First-principles data

Zr<sub>4</sub>Al (I4/m, No. 87), (110)-oriented surface, 9.9 Å thin film by r²SCAN+SOC => workfunction 3.34 eV
Hf<sub>4</sub>InC<sub>2</sub>As (P-6m2, No. 187), (11-20)-oriented surface, 5.0 Å thin film by r²SCAN+SOC => workfunction 3.81 eV
ZrAsS (Immm, No. 71), (100)-oriented surface, 8.9 Å thin film by r2SCAN => workfunction 4.20 eV
Ru<sub>2</sub>AlP (Cmcm, No. 63), (100)-oriented surface, 6.1 Å thin film by PBEsol => workfunction 4.51 eV
PtGaGe (F-43m, No. 216), (110)-oriented surface, 8.4 Å thin film by r2SCAN => workfunction 4.86 eV
Zr<sub>2</sub>TiN (P6<sub>3</sub>/mmc, No. 194), (11-20)-oriented surface, 7.9 Å thin film by BEEF-vdW => workfunction 3.33 eV
Sc3GeTe2 (Fddd), (001) surface, 12.0 Å film by LDA => workfunction 3.91 eV
TaH<sub>2</sub>, (111)-oriented film, ≈10 Å thick, H → N substitution at the outermost H sites by HSE06 => workfunction 5.07 eV
ZrTa<sub>3</sub>Ga<sub>2</sub> (Fmm2, No. 42), (110)-oriented surface, 6.7 Å thin film by PBEsol => workfunction 4.08 eV
Ir (P6<sub>3</sub>/mmc, No. 194), (0001)-oriented surface, 11.1 Å thin film by r2SCAN => workfunction 5.64 eV [measured: Ir (fcc, Fm-3m): work function = 5.27 eV]
CaZn<sub>3</sub>Al (I4mm, No. 107), (100)-oriented surface, 6.2 Å thin film by HSE06 => workfunction 3.70 eV
BaPt2In (P63/mmc), (11-20) surface, 11.6 Å film by HSE06 => workfunction 3.21 eV